First-principles data

Q: What does ωB97M-V/SMD//B3LYP-D4 give for the third intermediate in the aqueous cleavage of the Ge-N bond of GeF3-NH2 (a cluster model of the oxidised surface of a nitride of Ge) by HF2⁻ (3 further explicit waters, etchant at 1 mol/L, associative path; at this point: adduct)?
A: The Ge(central)–N(leaving) Wiberg index is 0.58, the central Ge atomic charge (IAO) is 1.86 e, the IAO charge on the leaving N is -0.76 e and the Ge-O Wiberg bond order (new bond) is 0.79.